{"compound": "V_O + N near the interface of a-SiO2 on a-InGaZnO4", "system": "3.1 Å into the amorphous InGaZnO4 from interface 2", "method": "HSE06 hybrid DFT", "remark": "one site in one model; a lower structure may be missing; not checked against measurements", "binding energy (positive if bound) relative to a free N atom (charge +2 before and after) [eV]": 2.13}